## HCOOH(ad) → HCOO(ad) + H(ad) on EtCp/Ir(111) (EtCp precoverage 1.2 × 10¹⁴ cm⁻²), periodic surface cell of 1.61 square nanometres
r²SCAN+rVV10//rev-vdW-DF2 results
remark: the same calculation in rev-vdW-DF2 missed its lab check on clean surfaces' barriers; any barrier to entering the layer is left out
energy of the transition state relative to the gas-phase reactant: -0.66 eV

## the reaction CH3CH2I* → C2H5* + I* on Rh(111) precovered with 1.9 (EtCp) per nm², 1.57 nm² cell
rev-vdW-DF2 results
remark: this method missed its lab check on clean surfaces' barriers; any barrier to entering the layer is left out
energy of the transition state relative to the gas-phase reactant: -0.76 eV

## reaction RuCp2* → Ru(Cp)* + (Cp)* on Ru(0001) precovered with 10.1 H per nm², periodic surface cell of 1.59 square nanometres
r²SCAN+rVV10//rev-vdW-DF2 results
remark: the same calculation in rev-vdW-DF2 missed its lab check on clean surfaces' barriers; the search may have missed a lower arrangement of the layer; DFT didn't follow the whole path
energy of the transition state relative to the gas-phase reactant: 0.24 eV

## bond-breaking step CH₃CH(CH₃)OH* → CH₃CH(CH₂)OH* + H* on bromine-precovered molybdenum (110), 5.3 Br nm⁻², periodic surface cell of 1.12 square nanometres
r²SCAN+rVV10//rev-vdW-DF2 results
remark: the same calculation in rev-vdW-DF2 missed its lab check on clean surfaces' barriers; any barrier to entering the layer is left out
energy of the transition state relative to the gas-phase reactant: 0.01 eV